Computed values

LDA predicts that the Ca-Li compound CaLi (space group No. 221) has a bulk modulus B0 of 18 GPa.
PBEsol predicts that the magnesium tin hydride MgSnH6 (space group No. 148) has a bulk modulus B0 of 23 GPa.
PET-MAD-S 1.6 (machine-learned potential) gives the Ca-Cd-Au-Zn compound Ca2CdAuZn4 (space group No. 6) a bulk modulus B0 of 59 GPa.
PBEsol gives O2PbS2Sr2 (space group No. 12) a bulk modulus B0 of 59 GPa.
PET-MAD-S 1.6 (machine-learned potential) gives LaNa2SbSe4 (space group No. 10) a bulk modulus B0 of 36 GPa.
MACE-MPA-0 (machine-learned potential) gives As3GaIn5Sb3 (space group No. 156) a bulk modulus B0 of 45 GPa.
PBEsol gives the Re-Ru compound ReRu3 (space group No. 194) a bulk modulus B0 of 364 GPa.
LDA predicts that CaH2 (calcium dihydride) (space group No. 129) has a bulk modulus B0 of 50 GPa.